According to TPSS, a sheet of PbAt2 (two layers, turned 180°, At over a deeper At) has an electron affinity (EA) of 3.83 eV. According to r2SCAN meta-GGA, PdAg2Se (Cmcm, orthorhombic) has a V/N of 18.6 Å^3/atom. At the TM level, Au2In2Bi (P3m1) (remark: doubtful: it includes the strain energy of another functional's geometry) shows a formation energy from the elements of 0.05 eV per atom. At the SevenNet-l3i5 (machine-learned potential) level, BaSrTi2O6 (Pmm2, orthorhombic) ((2+2) SL) shows a V/N of 12.9 Å^3/atom. At the DFT-LDA level, Cs3Rb3TeSe5 (P31m) (1 + 1 superlattice) shows a photon energy at which the absorption coefficient reaches 10 μm⁻¹ of 2.156 eV, an optical reflectivity at a wavelength of 589 nm of 24.02 %, a refractive index at a wavelength of 589 nm of 2.860, a k at 589 nm of 0.396, a refractive index at a wavelength of 193 nm of 1.343 and a k at 193 nm of 0.823. According to r2SCAN meta-GGA, MoWFe6 (Amm2, orthorhombic) ((1+1) SL) (remark: doubtful) has a magnetic moment per atom of 1.59 μB per atom. At the GGA-PBEsol level, WMoRu2 (P4/mmm, tetragonal) shows a V/N of 14.4 Å^3/atom. At the HSE06 hybrid DFT level, LaRuIrAsSi (P4mm, tetragonal) ((2+2) SL) shows a density of states within about 0.4 eV of the Fermi energy of 0.330 states/eV per atom. According to DFT-LDA, Ni2CuSn (Amm2, orthorhombic) has a density of states within about 0.4 eV of the Fermi energy of 0.575 states/eV per atom. According to revTPSS, TiAuGeSi (P4/nmm, tetragonal) has a formation energy from the elements of -0.36 eV per atom. According to DFT-LDA, PdAuNiSn2 (P3m1, trigonal) has a density of states within about 0.4 eV of the Fermi energy of 0.398 states/eV per atom. According to GGA-PBEsol, CsHTe (P21/m) has a hole effective mass m_h* harmonically averaged over directions of 0.663 m_e. According to HSE06 hybrid DFT, Sr4Hg3Ga (Pmm2, orthorhombic) has a formation energy from the elements of -0.47 eV per atom. At the r2SCAN meta-GGA level, BaPbTi2S6 (P4/mmm, tetragonal) ((2+2) SL) shows a V/N of 22.0 Å^3/atom. At the MVS level, Nb2Ir3Ru3 (P-3m1, trigonal) ((2+2) SL) shows a density of states within about 0.4 eV of the Fermi energy of 0.912 states/eV per atom. According to r2SCAN meta-GGA, NaLiB2C2 (P-6m2, hexagonal) ((2+2) SL) has a calculated energy band gap of 1.20 eV.